First-principles data

| Crystal | Symmetry | System | Functional | Remark | Formation energy [eV] |
|---|---|---|---|---|---|
| Hf4ZnGaN2 | P-6m2 | neutral Hf vacancy (site 2 of 2), 32-atom cell, from the pure elements | PET-OMat-S (machine-learned potential) | - | 2.76 |
| WNi₆Ga | No. 123 | neutral Ga-site vacancy, 32-atom host supercell, chemical potentials taken from the elemental phases | DFT (PBEsol) | - | 2.23 |
| Hf₄Zr₂C₃N₃ | No. 25 | neutral Hf-site vacancy (site 1 of 4), 24-atom host supercell, chemical potentials taken from the elemental phases | r2SCAN+SOC | doubtful: it includes the strain energy of another functional's geometry | 6.19 |
| Y₃Sn₇ | No. 65 | neutral Sn-site vacancy (site 3 of 4), in the yttrium-rich limit, using a cell of 30 atoms | hybrid DFT (HSE06) | doubtful: it includes the strain energy of another functional's geometry | -0.01 |
| SnMoTe4 | P-6m2 | neutral Te-on-Sn antisite, 24-atom cell, from the pure elements | MS-PBEl | doubtful: it includes the strain energy of another functional's geometry | 0.31 |
| NbWMo₂Se₈ | No. 44 | neutral Se-site vacancy (site 1 of 4), 24-atom host supercell, chemical potentials taken from the elemental phases | MACE-MPA-0 (machine-learned potential) | doubtful: it includes the strain energy of another functional's geometry | 2.69 |
| ScHfZr₆ | No. 38 | neutral Sc-on-Zr antisite (site 2 of 4), 32-atom host supercell, chemical potentials taken from the elemental phases | DFT (r2SCAN) | - | -0.07 |
| Sb₂SnSe₅ | No. 1 | neutral Se-on-Sb antisite (site 1 of 2), 32-atom host supercell, chemical potentials taken from the elemental phases | DFT (r2SCAN) | doubtful: it includes the strain energy of another functional's geometry | 1.28 |
| GeSiC₃ | No. 8 | neutral C-site vacancy (next to 3 C), 50-atom host supercell, chemical potentials taken from the elemental phases | PET-MAD-S 1.6 (machine-learned potential) | - | 0.97 |
| YSc3Al2N6 | P2/m | neutral Al vacancy, 24-atom cell, from the pure elements | PET-OMat-S (machine-learned potential) | - | 5.97 |
| In3Ga2Al2P7 | R3m | neutral P vacancy (site 5 of 7), 42-atom cell, from the pure elements | MACE-MPA-0 (machine-learned potential) | doubtful | 2.43 |
| CaCu₂GaGe | No. 44 | neutral Ge-on-Cu antisite (5-fold site), 25-atom host supercell, chemical potentials taken from the elemental phases | MACE-MPA-0 (machine-learned potential) | - | -0.26 |